At the mBEEF level, CoNiAg14 (Cmmm) shows a mean density of states in a window of roughly ±0.4 eV centred on E_F of 0.348 states/eV per atom, an electron spin polarization in an energy window around E_F of -1.57 % and a maximum local spin moment of 1.987 Bohr magnetons.
According to r2SCAN+D3(BJ)-ATM+SOC, the point defect Zn_Mg in Ca2MgPt4Al3 (P-4m2) (1/4 substitution) has a mean density of states in a window of roughly ±0.4 eV centred on E_F of 0.387 states/eV per atom.
At the LDA level, the point defect P_Ge (next to 2 Ge and 2 Si) in Sn3Ge4Si5 (Pm) (1/8 substitution) shows a mean density of states in a window of roughly ±0.4 eV centred on E_F of 0.139 states/eV per atom.
According to LDA, SrPtZn (Pnma) has a mean density of states in a window of roughly ±0.4 eV centred on E_F of 0.350 states/eV per atom.